Q: What does PBE+U give for Ca3TiMn2O9 [P-3m1]?
A: The a is 5.425 angstrom and the unit cell dimension c is 13.51 angstrom.

Task: estimate the GFN1-xTB (tight binding) result for ε-dititanium nitride [#136] ((001) in-plane biaxial strain of -0.5%).
Answer: energy relative to the unstrained structure 0.324 meV atom⁻¹ and avg. in-plane stress (+ = tension) -1.345 GPa

Task: estimate the PET-MAD-S 1.6 (machine-learned potential) result for 21R-carborundum [#160] ((0001) in-plane biaxial strain of +0.8%).
Answer: energy relative to the unstrained structure 2.266 meV atom⁻¹ and avg. in-plane stress (+ = tension) 4.295 GPa

Task: estimate the GGA-PBEsol result for CaY$_2$CrO$_6$ [#148].
Answer: computed energy gap 0.00 eV

Task: estimate the GGA-PBE result for Ce$_3$HfO$_8$ [#123] (external pressure of 3 GPa) (remark: doubtful).
Answer: electron effective mass 7.27 m0

Q: What does HSE06@PBE give for YAl4BN6 [P3m1]?
A: The computed E$_g$^dir is 3.840 eV.

Task: estimate the GGA-PBE result for WMoO$_6$ [#123] (remark: doubtful).
Answer: mean density of states in a window of roughly ±0.2 eV centred on E$_F$ 0.086 states/eV per atom

Task: estimate the GGA-PBEsol result for Na$_3$F$_2$Cl [#12].
Answer: shear sound speed (polycrystalline) 2.431 km s⁻¹ and Debye temperature (elastic) 323.6 K

Q: What does GGA-PBEsol give for WMoN$_2$ [#44] (uniaxially strained by -0.5% along [100])?
A: The energy relative to the unstrained structure is 0.436 meV atom⁻¹ and the tension-positive uniaxial stress is -2.696 GPa.

Task: estimate the r2SCAN+SOC result for HfZrTi2O8 [Pmm2] (+1.2% uniaxial strain along [001]).
Answer: computed E$_g$^dir 2.662 eV

Q: What does GGA-PBE give for Mn$_2$NiAuSb$_2$ [#160] ((0001) in-plane biaxial strain of +0.5%)?
A: The net spin moment is 1.50 μB per atom.

Task: estimate the WC result for ZrGeSi$_2$O$_8$ [#44] (remark: doubtful: it includes the strain energy of another functional's geometry).
Answer: formation enthalpy -2.52 eV atom⁻¹

In experiments on Fe (Im-3m), the longitudinal speed of sound is 5.97 km/s (polycrystal, Armco iron, commercial purity). In experiments on Fe (bcc, Im-3m), the transverse speed of sound is 3.25 km/s (298 K). In experiments on Fe (α, Im-3m), the Debye temperature is 470 K (bulk).
Task: estimate the SevenNet-l3i5 (machine-learned potential) result for fcc elemental iron (remark: not the ground state).
Answer: longitudinal wave velocity of the polycrystalline aggregate 4.966 km s⁻¹, shear sound speed (polycrystalline) 2.812 km s⁻¹ and Debye temperature (elastic) 423.1 K

Task: estimate the r²SCAN result for LuNbO4 [P-4m2].
Answer: a 3.551 angstrom, unit cell dimension c 5.337 angstrom, ρ$_{calc}$ 8.190 g/cm3, average nearest-neighbor distance 2.071 angstrom, minimum first-shell coordination distance d$_{min}$ of O 2.005 angstrom and longest O–neighbour distance in the first coordination sphere 2.570 angstrom

Task: estimate the GGA-PBE result for Sb$_2$GaP$_2$As [#156] (using the In$_2$GaP$_2$As cell parameters).
Answer: average nearest-neighbor distance 2.456 angstrom and ⟨d⟩ from the Sb site to its 4 NNs 2.623 angstrom

Q: What does GGA-PBEsol give for LaLuAl2O6 [P4/mmm] (at 1.5 GPa)?
A: The atomic volume is 10.1 A^3/atom.